Simulation summary

crystal & space group & method & magnetic moment [μB per atom] \\
\hline
TaFe2 & P63/mmc & r²SCAN & 1.43 \\